Simulation summary

iridium cluster (n = 6) on a monolayer MoSe2 support, lowest form found, unreacted with the surface
functional: rev-vdW-DF2
remark: the same calculation in r2SCAN+rVV10 missed its lab check
energy per atom relative to the bulk metal: 2.75 eV
binding energy per atom relative to free atoms (positive = bound): 4.96 eV
splitting energy into 3-atom + 3-atom adsorbed clusters: 4.35 eV